HSE06 gives the copper magnesium tin telluride Cu2MgSnTe4 (I-42m, No. 121) a computed Eg^dir of 0.91 eV and a computed E_gap with SO coupling of 0.68 eV.

r2SCAN predicts that the (21-30) surface of Ta3V7Si6 (P-62m) has a surface energy γ of 2.69 J m⁻².